DFT results

An O atom (bonded to 2 In and 1 Ga; 2.47 Å from the defect) at interstitial H (charge +1; as a hydroxyl; nearest metals Ga at 2.4 Å, Ga at 2.6 Å, In at 2.7 Å, In at 2.8 Å and In at 2.8 Å) in amorphous InGaZnO4 (a-InGaZnO4) was studied in DFT (r2SCAN) (remark: such values missed their lab check; a learned potential made the glass), where its nuclear quadrupole coupling constant C_Q of ¹⁷O equals 5.55 MHz and its electric field gradient asymmetry parameter equals 0.16.